Computed values

rock-salt ZrN in Fm-3m by WC → DOS near E_F (about ±0.2 eV) 0.334 states/eV per atom, avg. Fermi velocity v_F 10.16 10⁵ m/s
Co6PtNi in P4/mmm by PBE+rVV10L → DOS near E_F (about ±0.2 eV) 1.130 states/eV per atom, spin polarization ratio near the Fermi energy -71.83 %, maximum local spin moment 1.732 μB
SnZnO2 (tin zinc oxide) in R-3m, under an applied pressure of 12 GPa by AM05+U → DOS near E_F (about ±0.2 eV) 0.124 states/eV per atom
Ru2Co3Cu5 intermetallic in P-6m2 by WC → DOS near E_F (about ±0.2 eV) 0.833 states/eV per atom, spin polarization ratio near the Fermi energy -14.91 %, maximum local spin moment 1.381 μB
MgNi2Ga in Fm-3m by PBEsol → DOS near E_F (about ±0.2 eV) 0.593 states/eV per atom, avg. Fermi velocity v_F 5.452 10⁵ m/s, polycrystalline shear modulus in the Voigt-Reuss-Hill approximation 44.30 GPa, E_VRH 120.0 GPa, C11 154.9 GPa, C12 128.8 GPa
copper(II) oxide (CuO) in P4_2/mmc, (001) biaxial strain, ε_∥ = +3%, ε_⊥ = 0 by PBEsol+D3(BJ) → DOS near E_F (about ±0.2 eV) 0.554 states/eV per atom, avg. Fermi velocity v_F 3.026 10⁵ m/s
L12 Pt3In by PBEsol → DOS near E_F (about ±0.2 eV) 0.741 states/eV per atom, avg. Fermi velocity v_F 3.975 10⁵ m/s
FeBiAsS in P4/nmm by r2SCAN → DOS near E_F (about ±0.2 eV) 0.412 states/eV per atom, spin polarization ratio near the Fermi energy 9.61 %, maximum local spin moment 2.592 μB
Sn3Ge3Si4 in Imm2, +1.5% uniaxial strain along [010] by r2SCAN+rVV10 → DOS near E_F (about ±0.2 eV) 0.081 states/eV per atom
Ni3InBi intermetallic in P-6m2 by r2SCAN+rVV10 → DOS near E_F (about ±0.2 eV) 0.614 states/eV per atom
Ta2NbSi6 (tantalum niobium silicide) in C222 by BLYP → DOS near E_F (about ±0.2 eV) 0.367 states/eV per atom
L12 NiAu3 by PBEsol (remark: doubtful) → DOS near E_F (about ±0.2 eV) 0.648 states/eV per atom, avg. Fermi velocity v_F 4.915 10⁵ m/s
titanium disilicide (TiSi2) in Fm-3m by PW91 → DOS near E_F (about ±0.2 eV) 1.079 states/eV per atom, avg. Fermi velocity v_F 3.591 10⁵ m/s
PtNiAl3 intermetallic in P3m1 by r2SCAN → DOS near E_F (about ±0.2 eV) 0.195 states/eV per atom
ordered Sn0.5Ge0.5 in R-3m, -3% (11-20) biaxial strain by PBEsol → DOS near E_F (about ±0.2 eV) 0.191 states/eV per atom, avg. Fermi velocity v_F 4.755 10⁵ m/s, total energy per atom referenced to zero strain 14.90 meV/atom, avg. in-plane stress (+ = tension) -2.656 GPa
CoPtNi intermetallic in I4mm by PBEsol → DOS near E_F (about ±0.2 eV) 1.145 states/eV per atom, avg. Fermi velocity v_F 3.083 10⁵ m/s, spin polarization ratio near the Fermi energy -67.31 %, maximum local spin moment 1.955 μB